Crystal, Symmetry, System, Method, Remark, Result, experiment
Na2VO3, Pnma, (011) surface, "HSE06, as a correction to r²SCAN+rVV10", -, ionisation energy by HSE06 3.42 eV; electron affinity by HSE06 at the most stable face -0.22 eV, -
BiSnPt2Ba, P4/nmm, -, DFT-r2SCAN, -, volume 25.4 Å³ per atom, -
lautite (CuAsS), Pnma, (011) surface plane, DFT-r2SCAN, -, surface energy 0.45 J/m², -
TiCaO3, R-3, -, DFT-HSE06, -, formation energy -3.24 eV per atom, TiCaO3 (Pnma): formation enthalpy = -1660.6 kJ/mol (298 K)
BiGeTe3, P-31m, -, vdW-DF-cx, -, exfoliation energy 21.0 meV/Å²; depth of a free layer's highest filled level below the vacuum's 5.317 eV; net moment of a free layer 0 μB per nm²; theoretical excess of a free layer's least direct gap over its band gap 0.24 eV; theoretical excess of a free layer's band gap over the crystal's 1.05 eV, -
Nb6TaSb, Pm-3, (211) surface plane, DFT-PBEsol, -, work function 3.95 eV, -
B20 NiSi, P213, interstitial N, DFT-r2SCAN, -, binding energy of one added N atom -1.30 eV; volume that one added N atom takes up 12.9 Å³; change of the cell's net moment with one N atom added 0.00 μB, -
GaV7, I4/mmm, -, DFT-PBEsol, -, volume 13.1 Å³ per atom, -
V3Si2O8, Cmce, -, DFT-HSE06, -, net magnetic moment 0.00 μB per atom, -
Zr2Y3N4, C2/m, (201) surface plane, DFT-r2SCAN, -, surface energy 1.57 J/m², -
Ga4Co4Ho3, Immm, (121) surface plane, DFT-r2SCAN, -, surface energy 1.27 J/m², -
L12 Mn3Sb, Pm-3m, (111) surface, DFT-r2SCAN, "on (111), next to Mn", barrier to splitting adsorbed NH3 in r2SCAN 1.06 eV; barrier to splitting gaseous NH3 in r2SCAN 0.51 eV; energy of NH3's fragments side by side in r2SCAN -1.46 eV; transition-state energy for splitting NH3 in r2SCAN 0.508 eV, -
Ta3SiTe6, Pnma, -, DFT-r2SCAN, -, formation energy -0.44 eV per atom, -
chalcopyrite MgGeAs2, -, -, first-order quasi-harmonic phonons in HSE06 (with r²SCAN's k-mesh correction), -, highest thermal expansion in any direction at 300 K by HSE06 7.2 10⁻⁶/K, -
Rh5Pt2, C2/m, (001) surface, DFT-r2SCAN, -, surface energy 2.57 J/m², -
WTa, Fd-3m, -, DFT-r2SCAN, -, volume 16.8 Å³ per atom, -
Ca3Au5, P-62m, -, DFT-r2SCAN, -, formation energy -0.80 eV per atom, -
SrTl2Te2, R-3m, -, r²SCAN+rVV10, -, density 6.93 g/cm³; energy above competing phases 27 meV/atom; cohesive energy 3.33 eV/atom, -
Dy2FeN3, Immm, interstitial B, DFT-r2SCAN, 4f moments left out, volume that one added B atom takes up 9.0 Å³; change of the cell's net moment with one B atom added 1.78 μB, -
HgP2, P63/mmc, -, optB86b-vdW, -, volume 22.7 Å³ per atom, -
MnV2O5, Cmcm, -, DFT-HSE06, -, theoretical least direct gap 2.36 eV; density 4.33 g/cm³; energy above competing phases 18 meV/atom, -
cubic perovskite NpBaO3, -, -, DFT-r2SCAN, -, volume 17.4 Å³ per atom, -
Zr5BSb3, P63/mcm, -, DFT-r2SCAN, -, shear modulus 81 GPa; Young's modulus 200 GPa, -
Sc2SeS2, Immm, -, r²SCAN+rVV10, -, bulk modulus 62 GPa, -
TaSc3N4, Cmmm, -, DFT-r2SCAN, -, volume 11.0 Å³ per atom, -
Mg2GeO4, Imma, -, DFT-r2SCAN, -, density 4.26 g/cm³; energy above competing phases 52 meV/atom; cohesive energy 5.18 eV/atom, "Mg2GeO4 (olivine, Pnma): density = 4.04 g/cm³"
Gd2Sb, I4/mmm, -, r²SCAN+rVV10, -, bulk modulus 63 GPa, -
Ga3ScS6, R3, -, "the study of doping limits (r²SCAN, against HSE06's band edges)", -, n-type doping limit below the conduction-band bottom 0.03 eV; p-type doping limit above the valence-band top 0.82 eV, -
Ti8C7, Fm-3m, -, DFT-r2SCAN, -, bulk modulus 238 GPa, -
D022 InPd3, -, (112) surface plane, DFT-r2SCAN, "on (112), O next to In and Pd, H to Pd", energy of H2O's fragments side by side in r2SCAN -0.21 eV, -
Ir3Ag4BS8O32, C2/m, -, DFT-HSE06, -, theoretical band gap 3.74 eV, -
Zr3CoBa2F20, P1, -, DFT-r2SCAN, -, formation energy -3.66 eV per atom, -